Simulation summary

HSE12 predicts that the CsRbPtC$_2$ (11-20) surface (P3m1) (film 8.2 angstroms in thickness) has an electron affinity of 1.4 eV.